Simulation summary

When FHMg in Ima2 is calculated with PET-MAD-S 1.6 (machine-learned potential), the total energy with respect to the Pmn21-ordered phase is -0.830 meV/atom. We ran AM05 on silver indium sulfide in Ama2 (remark: doubtful: it includes the strain energy of another functional's geometry) and found that its total energy with respect to the Pmn21-ordered phase is -27.88 meV/atom. When CZTS in Pmc21 is calculated with HSE12s (remark: doubtful: it includes the strain energy of another functional's geometry), the total energy with respect to the Pmn21-ordered phase is 53.17 meV/atom. We ran r2SCAN on SnSSe in Cmc21 (remark: doubtful: it includes the strain energy of another functional's geometry) and found that its total energy with respect to the Pmn21-ordered phase is 9.907 meV/atom. We ran r2SCAN on lithium orthotantalate in P-421m (remark: doubtful: it includes the strain energy of another functional's geometry) and found that its total energy with respect to the Pmn21-ordered phase is 60.45 meV/atom.